First-principles data

[r2SCAN] tantalum oxide (Ta2O5) (Cmmm), As_O defect (site 3 of 3), 1 out of 20: cell length a = 3.782 angstrom, b-axis lattice constant = 14.06 angstrom, c-axis lattice parameter = 3.821 angstrom, average distance from the impurity site to the 2 nearest atoms = 2.449 angstrom, change in cell volume per atom = 5.276 %
[PBEsol] CeIr2P2 (P4/nmm), (100) surface, 4.1 Å film: surface formation energy = 1.57 J/m^2